Compound & Space group & Method & Result \\
\hline
Sr6ScCr(BO3)6 & R-3, rhombohedral & r2SCAN+U & Sc 3d electron count per atom (filled states) 1.1; centre of gravity of the occupied Sc 3d states with respect to the top of the valence band -3.50 eV; Cr 3d electron count per atom (filled states) 4.1; centre of gravity of the occupied Cr 3d states with respect to the top of the valence band -1.96 eV; B 2p electron count per atom (filled states) 1.0; centre of gravity of the occupied B 2p states with respect to the top of the valence band -4.65 eV \\
V7Ru & I4/mmm, tetragonal & r2SCAN & modulus of rigidity 49.9 GPa; E 139 GPa; ν 0.39; volumetric mass density 7.22 g/cm^3; modulus of hydrostatic compression 216 GPa; AU 1.5 \\
ScPd5Sb & P4/mmm & r2SCAN & minimum Pd–Sb interatomic distance 2.65 Å; nearest-neighbour spacing d(Pd–Pd) 2.80 Å; minimum Sc–Pd interatomic distance 2.80 Å \\
K2Sc2TiS6 & C2/m & HSE06 & theoretical band gap Eg 1.96 eV \\
Y4Fe3Al16 & P4/mmm, tetragonal & r2SCAN & cell volume per atom 17.8 A^3/atom \\
Ca4RhIn & C2/c, monoclinic & r2SCAN & mean Bader effective charge QB of Ca 1.21 e; mean Bader effective charge QB of Rh -2.14 e; mean Bader effective charge QB of In -2.69 e \\
Ba2Zn3Al2 & C2/m, monoclinic & r2SCAN & electric field gradient (EFG) Vzz at barium nuclei -10.7 ×10²¹ V/m²; ηQ(Ba) 0.95; magnitude of the Ba quadrupole coupling constant 61.0 MHz; Ba NQR frequency ν_NQR (highest line) 34.8 MHz; electric field gradient (EFG) Vzz at aluminum nuclei -1.54 ×10²¹ V/m²; ηQ(Al) 0.33 \\
TbYO2(O2) & Cm & r2SCAN & electron DOS effective mass 2.4 mₑ; conduction band effective density of states Nc at 300 K 9.2e+19 cm⁻³; gap to the next-higher conduction band 1.18 eV; mh 1.6 mₑ; hole density-of-states effective mass 3.1 mₑ; Nv at 300 K 1.4e+20 cm⁻³ \\